Simulation summary

compound & symmetry & method & result \\
\hline
PtTe$_{2}$Br & C2/m & r2SCAN+rVV10 & interband ε$_{2}$ at 0.5 eV 16; interband ε$_{2}$ at 0.75 eV 17; interband ε$_{2}$ at 1 eV 10; interband ε$_{2}$ at 1.25 eV 13; interband ε$_{2}$ at 1.5 eV 16; interband ε$_{2}$ at 2 eV 17 \\
GaNiSc & C2/m & r²SCAN & interband ε$_{2}$ at 0.5 eV 82; interband ε$_{2}$ at 0.75 eV 45; interband ε$_{2}$ at 1 eV 26; interband ε$_{2}$ at 1.25 eV 21; interband ε$_{2}$ at 1.5 eV 21; interband ε$_{2}$ at 2 eV 19 \\
BiAu$_{2}$Ag$_{2}$ & C2/m & r²SCAN & interband ε$_{2}$ at 3 eV 10; interband ε$_{2}$ at 5 eV 5.2 \\
Al$_{5}$RuHf & P4/mmm & r²SCAN & interband ε$_{2}$ at 3 eV 12; interband ε$_{2}$ at 5 eV 10 \\
Y$_{2}$PSe & I4$_{1}$/amd & r²SCAN & interband ε$_{2}$ at 0.5 eV 6.1; interband ε$_{2}$ at 0.75 eV 14; interband ε$_{2}$ at 1 eV 5.6; interband ε$_{2}$ at 1.25 eV 2.5; interband ε$_{2}$ at 1.5 eV 1.4; interband ε$_{2}$ at 2 eV 0.71 \\
ScPd2In2 & P-3m1 & r²SCAN & interband ε$_{2}$ at 0.5 eV 18; interband ε$_{2}$ at 0.75 eV 9.1; interband ε$_{2}$ at 1 eV 8.4; interband ε$_{2}$ at 1.25 eV 14; interband ε$_{2}$ at 1.5 eV 19; interband ε$_{2}$ at 2 eV 20 \\
Ba3Rh2Sn4 & C2/m & r²SCAN & interband ε$_{2}$ at 0.5 eV 36; interband ε$_{2}$ at 0.75 eV 26; interband ε$_{2}$ at 1 eV 24; interband ε$_{2}$ at 1.25 eV 19; interband ε$_{2}$ at 1.5 eV 17; interband ε$_{2}$ at 2 eV 14 \\
InAuHf$_{6}$ & Pm$\bar{3}$ & r²SCAN & interband ε$_{2}$ at 0.5 eV 63; interband ε$_{2}$ at 0.75 eV 67; interband ε$_{2}$ at 1 eV 50; interband ε$_{2}$ at 1.25 eV 38; interband ε$_{2}$ at 1.5 eV 39; interband ε$_{2}$ at 2 eV 27 \\
Ca4RuAg & C2/c & r²SCAN & interband ε$_{2}$ at 0.5 eV 58; interband ε$_{2}$ at 0.75 eV 38; interband ε$_{2}$ at 1 eV 31; interband ε$_{2}$ at 1.25 eV 26; interband ε$_{2}$ at 1.5 eV 22; interband ε$_{2}$ at 2 eV 11 \\
RuPuAsH$_{2}$ & Cmcm & r²SCAN & interband ε$_{2}$ at 0.5 eV 38; interband ε$_{2}$ at 0.75 eV 26; interband ε$_{2}$ at 1 eV 30; interband ε$_{2}$ at 1.25 eV 26; interband ε$_{2}$ at 1.5 eV 18; interband ε$_{2}$ at 2 eV 15 \\
SmOs2 & P63/mmc & r²SCAN & interband ε$_{2}$ at 3 eV 20; interband ε$_{2}$ at 5 eV 10 \\
Bi$_{3}$InCa$_{2}$ & C2/c & r2SCAN+rVV10 & interband ε$_{2}$ at 3 eV 12; interband ε$_{2}$ at 5 eV 5.0 \\
AlB2-type MnB$_{2}$ & P6/mmm & r²SCAN & interband ε$_{2}$ at 3 eV 14; interband ε$_{2}$ at 5 eV 8.3 \\
Rh$_{2}$SrGe$_{2}$ & I4/mmm & r²SCAN & interband ε$_{2}$ at 3 eV 14; interband ε$_{2}$ at 5 eV 6.0 \\
Ca2MgAu4Sn3 & P-4m2 & r²SCAN & interband ε$_{2}$ at 0.5 eV 71; interband ε$_{2}$ at 0.75 eV 35; interband ε$_{2}$ at 1 eV 17; interband ε$_{2}$ at 1.25 eV 16; interband ε$_{2}$ at 1.5 eV 15; interband ε$_{2}$ at 2 eV 13 \\
PbPd$_{2}$Dy$_{2}$ & P4/mbm & r²SCAN & interband ε$_{2}$ at 3 eV 15; interband ε$_{2}$ at 5 eV 6.6 \\
Au$_{5}$Y$_{4}$Ba & P4/mmm & r²SCAN & interband ε$_{2}$ at 0.5 eV 108; interband ε$_{2}$ at 0.75 eV 44; interband ε$_{2}$ at 1 eV 23; interband ε$_{2}$ at 1.25 eV 13; interband ε$_{2}$ at 1.5 eV 8.2; interband ε$_{2}$ at 2 eV 6.0 \\
Ru$_{2}$LaGe$_{2}$B & P4/mmm & r²SCAN & interband ε$_{2}$ at 0.5 eV 31; interband ε$_{2}$ at 0.75 eV 26; interband ε$_{2}$ at 1 eV 20; interband ε$_{2}$ at 1.25 eV 19; interband ε$_{2}$ at 1.5 eV 18; interband ε$_{2}$ at 2 eV 12 \\
TiRu5Ga4 & P4/mmm & r²SCAN & interband ε$_{2}$ at 0.5 eV 56; interband ε$_{2}$ at 0.75 eV 24; interband ε$_{2}$ at 1 eV 11; interband ε$_{2}$ at 1.25 eV 7.4; interband ε$_{2}$ at 1.5 eV 6.7; interband ε$_{2}$ at 2 eV 10 \\
SrCu3S3 & R-3 & r²SCAN & interband ε$_{2}$ at 3 eV 0.78; interband ε$_{2}$ at 5 eV 4.6 \\
Au$_{13}$Mg$_{3}$ & P4mm & r²SCAN & interband ε$_{2}$ at 3 eV 8.4; interband ε$_{2}$ at 5 eV 4.5 \\
Y3ScSb4 & Cmmm & r2SCAN+rVV10 & interband ε$_{2}$ at 3 eV 12; interband ε$_{2}$ at 5 eV 10 \\
GaCu$_{3}$Ca$_{2}$ & P6$_{3}$/mmc & r²SCAN & interband ε$_{2}$ at 0.5 eV 91; interband ε$_{2}$ at 0.75 eV 88; interband ε$_{2}$ at 1 eV 42; interband ε$_{2}$ at 1.25 eV 23; interband ε$_{2}$ at 1.5 eV 14; interband ε$_{2}$ at 2 eV 18 \\
Hf5ZrIn6 & Cmmm & r²SCAN & interband ε$_{2}$ at 3 eV 16; interband ε$_{2}$ at 5 eV 12 \\
Au$_{2}$Cu$_{4}$Y$_{3}$ & C2/m & r²SCAN & interband ε$_{2}$ at 3 eV 8.9; interband ε$_{2}$ at 5 eV 4.1 \\
Zn$_{3}$TaTi$_{2}$ & P4/mmm & r²SCAN & interband ε$_{2}$ at 3 eV 15; interband ε$_{2}$ at 5 eV 6.0 \\
Sn$_{3}$Pt$_{4}$Ba$_{2}$As & P$\bar{4}$m2 & r²SCAN & interband ε$_{2}$ at 3 eV 7.1; interband ε$_{2}$ at 5 eV 7.4 \\
rubidium-intercalated graphite (RbC$_{8}$) & - & r²SCAN & interband ε$_{2}$ at 0.5 eV 15; interband ε$_{2}$ at 0.75 eV 8.4; interband ε$_{2}$ at 1 eV 2.3; interband ε$_{2}$ at 1.25 eV 1.2; interband ε$_{2}$ at 1.5 eV 0.70; interband ε$_{2}$ at 2 eV 0.36 \\
Ga$_{2}$CuRuLa & P4/nmm & r²SCAN & interband ε$_{2}$ at 0.5 eV 69; interband ε$_{2}$ at 0.75 eV 49; interband ε$_{2}$ at 1 eV 43; interband ε$_{2}$ at 1.25 eV 30; interband ε$_{2}$ at 1.5 eV 24; interband ε$_{2}$ at 2 eV 16 \\
Ga$_{5}$ZnAg$_{6}$ & C2/m & r²SCAN & interband ε$_{2}$ at 3 eV 7.6; interband ε$_{2}$ at 5 eV 4.4 \\
Sn$_{4}$AuAg$_{3}$La$_{2}$ & P$\bar{4}$m2 & r²SCAN & interband ε$_{2}$ at 3 eV 13; interband ε$_{2}$ at 5 eV 6.0 \\
GeTe & R$\bar{3}$m & r2SCAN+rVV10 & interband ε$_{2}$ at 3 eV 24; interband ε$_{2}$ at 5 eV 5.5 \\